With HSE06, we obtain for the (11-20) surface of GaAlBi2 [R3m] (4.5 Å film) an ionization energy of 4.87 eV.